Simulation summary

compound	symmetry	theory	result
NbTe2	Fmm2	r²SCAN+rVV10	mean Bader charge (Nb) 1.21 e; mean Bader charge (Te) -0.61 e
hexagonal ScAg2Al	P6_3/mmc	DFT-r2SCAN	interband ε2 (0.5 eV) 58; interband ε2 (0.75 eV) 35; interband ε2 (1 eV) 22; interband ε2 (1.25 eV) 17; interband ε2 (1.5 eV) 12; interband ε2 (2 eV) 19
triclinic MgV6O5F19	P1	r²SCAN+U+rVV10	theoretical least direct gap 1.38 eV
Ba5In2As	I4/mcm	DFT-r2SCAN	magnetic moment 0.04 μB/atom
triclinic C13H11BrO2S	P-1	r²SCAN+rVV10	formation energy -0.09 eV/atom
monoclinic Pd8Ga2P	C2/m	DFT-r2SCAN	interband ε2 (0.5 eV) 77; interband ε2 (0.75 eV) 55; interband ε2 (1 eV) 33; interband ε2 (1.25 eV) 28; interband ε2 (1.5 eV) 24; interband ε2 (2 eV) 19
orthorhombic EuOsRhB2	F222	DFT-r2SCAN	states at the Fermi level 0.74 per eV per atom
Cs5Au4Cl	Immm	DFT-r2SCAN	volume 47.0 Å³/atom
tetragonal Nb4NiSi	I422	DFT-r2SCAN	mean Bader basin volume (Nb) 16.1 Å³; mean Bader basin volume (Ni) 14.7 Å³; mean Bader basin volume (Si) 16.6 Å³
tetragonal TiV2Ru5B2	P4/mbm	DFT-r2SCAN	volume 12.3 Å³/atom
hexagonal LuHS	P-6m2	DFT-r2SCAN	hole mass (in the ab plane) 0.17 m_e; hole mass (along c) 0.98 m_e
hexagonal Hf3Zr3GaBi2	P-62m	DFT-r2SCAN	nearest neighbours (Zr–Ga) 2.71 Å; nearest neighbours (Zr–Bi) 2.98 Å; nearest neighbours (Hf–Ga) 2.99 Å
monoclinic BaSmCl5	C2/c	r²SCAN+rVV10	electron mass (at 3° from the normal to the bc plane) 1.4 m_e; electron mass (at 3° from c) 1.8 m_e; electron mass (along b) 1.9 m_e
AgMnP2Se6	C2	r²SCAN+rVV10	plasma frequency 1.23 eV; rms Fermi velocity 1.91 ×10⁵ m/s; resistivity times mean free path 66.9 ×10⁻¹⁶ Ω m²; lowest plasma frequency 1.14 eV; highest plasma frequency 1.35 eV; resistivity times mean free path along best axis 57.0 ×10⁻¹⁶ Ω m²
tetragonal LaGdV2O8	I-4m2	DFT-HSE06	theoretical band gap 4.51 eV
orthorhombic Tl2P2S6	Immm	DFT-r2SCAN	mean Bader charge (Tl) 0.69 e; mean Bader charge (P) 1.74 e; mean Bader charge (S) -0.81 e
orthorhombic Nb12PtIn3	Pmmm	DFT-r2SCAN	interband ε2 (0.5 eV) 141; interband ε2 (0.75 eV) 64; interband ε2 (1 eV) 46; interband ε2 (1.25 eV) 41; interband ε2 (1.5 eV) 36; interband ε2 (2 eV) 31
monoclinic AgSbSe2	C2/c	r²SCAN+SOC	valence spin splitting 0.00 meV; valence spin splitting coefficient α 0.00 eV Å; conduction spin splitting 0.00 meV; conduction spin splitting coefficient α 0.00 eV Å
tetragonal BaSrCa2Pd	P4/mmm	DFT-r2SCAN	unscreened plasma energy of free electrons 2.92 eV; least unscreened plasma energy over polarisations 2.86 eV; lowest plasmon 5.24 eV; plasmonic quality −ε1/ε2 at 633 nm 0.87; sunlight absorbed by an opaque piece 39 %; daylight through a 10 nm film 53 %
tetragonal LiAgAl2Te4	I-4	r²SCAN+rVV10	hydrostatic bulk modulus 39.7 GPa
monoclinic AuSbSe	C2/c	r²SCAN+rVV10	bulk modulus 41 GPa
orthorhombic VRh4Zn3	Pmmm	DFT-r2SCAN	magnetisation 0.039 T; spin polarisation at Fermi level 14 %
Ba2LaPd4Sn3	P-4m2	DFT-r2SCAN	field gradient Vzz (Ba) -4.45 ×10²¹ V/m²; field gradient's asymmetry (Ba) 0.85; quadrupole coupling size (Ba) 25.4 MHz; highest NQR line (Ba) 14.1 MHz; field gradient Vzz (La) 23.8 ×10²¹ V/m²; field gradient's asymmetry (La) 0.00
monoclinic Tm2Cr2C3	C2/m	DFT-r2SCAN	mean Bader basin volume (Tm) 14.4 Å³; mean Bader basin volume (Cr) 10.7 Å³; mean Bader basin volume (C) 13.5 Å³